Computed values

compound & symmetry & theory & result \\
\hline
LaCu4Ga & Cmmm & r2SCAN & permittivity at 633 nm (ε1) -10; permittivity at 633 nm (ε2) 9.9 \\
Ni12Pt3Cu & P4/mmm & r2SCAN & energy of formation -0.05 eV/atom \\
Al3 Ir2 Ni1 Sc1 Zr2 & Amm2, No. 38 & r2SCAN & interband ε2 (0.5 eV) 66; interband ε2 (0.75 eV) 34; interband ε2 (1 eV) 24; interband ε2 (1.25 eV) 29; interband ε2 (1.5 eV) 29; interband ε2 (2 eV) 22 \\
InRhBr6 & C2 & r2SCAN+rVV10 & mean electron mass 2.10 m_e \\